DFT results

When AgP3O6 [P2/m] is calculated with DFT (PBEsol) (remark: without LO-TO splitting), the highest Γ-point phonon frequency is 850 cm^-1.
When Ca2GeTe2F2 [P-4m2] is calculated with r2SCAN meta-GGA (remark: without LO-TO splitting), the highest Γ-point phonon frequency is 292 cm^-1.